Simulation summary

- HCOOH(ads) → COOH(ads) + H(ads) on Ru(10-15) with 1.2 nm⁻² of preadsorbed 2,3-dimethylbutadiene, 1.69 nm² cell, dmbd: 2,3-dimethylbutadiene: harmonic transition-state theory on optB88-vdW//rev-vdW-DF2 (remark: the same calculation in rev-vdW-DF2 missed its lab check on clean surfaces' barriers; any barrier to entering the layer is left out) decadic logarithm of the reactive sticking coefficient at 300 °C in the absence of blocking by the layer 0.0